Compound & Case & Functional & Result \\
\hline
gaseous LaCl2(NHtBu)⁻ & doublet, anion of: (tert-butylamido)dichlorolanthanum & ωB97X-D3(BJ) & Hirshfeld charge of the lanthanum atom 0.23 e; q$_{Hirshfeld}$ per Cl atom -0.43 e; HPA charge on the NHtBu ligand -0.37 e; Hirshfeld spin population ρ$_{spin}$(La) 0.91; Hirshfeld atomic spin population of each Cl 0.01; NHtBu Hirshfeld spin population 0.07 \\
gaseous LaCl2(NEt2)⁻ & doublet, anion of: dichloro(diethylamido)lanthanum & ωB97X-D3(BJ) & Hirshfeld charge of the lanthanum atom 0.22 e; q$_{Hirshfeld}$ per Cl atom -0.42 e; total Hirshfeld charge of the N(C2H5)2 fragment -0.37 e; Hirshfeld spin population ρ$_{spin}$(La) 0.93; Hirshfeld atomic spin population of each Cl 0.01; sum of Hirshfeld atomic spin populations over the diethylamido ligand 0.05 \\